[r2SCAN ΔSCF on r2SCAN+rVV10 geometries] α-cristobalite SiO2(101) with 4.9 Q³ silanols/nm², Hf atom (in Cl3HHfInO2; bonded to O and 3 Cl, and to O of the surface) of the adsorbed product of the step In-O-H* + HfCl4 → In-O-HfCl3* + HCl (earlier: InMe3 binds at O-H and loses Me as CH4, then H2O replaces the grafted group's Me with OH, releasing CH4 (twice)), coverage 0.61 × 10¹⁴ cm⁻² (remark: not checked against measurements; the product may have lower forms; less sure for a transition metal in a compound): Hf 4f7/2 core-level shift with respect to Hf bound to 4 Cl atoms in gaseous HfCl4 = -1.46 eV, initial-state Hf 4f7/2 chemical shift referenced to Hf bonded to 4 Cl atoms in the free HfCl4 molecule = -0.84 eV, final-state effect on the Hf 4f7/2 core-electron binding energy shift from Hf bonded to 4 Cl in gaseous HfCl4 = -0.62 eV
[r2SCAN ΔSCF on r2SCAN+rVV10 geometries] hydroxylated m-HfO2(-111) with terminal and bridging OH coverages of 2.3 and 2.3 nm⁻², surface Hf atom (bonded to 6 O, and to Cl of the adsorbate; 1.8 Å below the adsorbate-free surface's top heavy atom; one of 2 alike) beside intact adsorbed SiCl4, coverage 0.76 × 10¹⁴ cm⁻² (remark: its lab check passed, but had no case like this; at best metastable, as a reacted form is lower; less sure for a transition metal in a compound): Hf 4f7/2 chemical shift referenced to the substrate's own Hf 4f7/2 line = 0.06 eV, Hf 4f7/2 CLS in the initial-state approximation, relative to the substrate peak = 0.05 eV, final-state contribution to the Hf 4f7/2 core-level shift relative to the substrate peak = 0.01 eV
[r2SCAN ΔSCF on r2SCAN+rVV10 geometries] Si(100)-2×1 surface saturated with H–Si–Si–OH dimers, all oriented the same way within a row, Hf atom (bonded to 4 F, and to 2 O of the surface) of intact adsorbed HfF4, coverage 0.85 × 10¹⁴ cm⁻² (remark: not checked against measurements; less sure, as electrons probably drifted into a level that the hole pulls down; less sure for a transition metal in a compound): Hf 4f7/2 core-level shift with respect to Hf bound to 4 F atoms in gaseous HfF4 = -3.34 eV, final-state effect on the Hf 4f7/2 core-electron binding energy shift from Hf bonded to 4 F in gaseous HfF4 = -1.87 eV